First-principles data

Within PBEsol, Al substituted for Si at the (113) twin boundary in TiSi₂ (C54 structure) (coverage of 1.4 solute atoms per nm², with c the longest axis and a the shortest) (remark: not checked against measurements) is found to have an E_seg (best site, relative to the matching site in bulk TiSi₂, negative if bound) of -0.71 eV.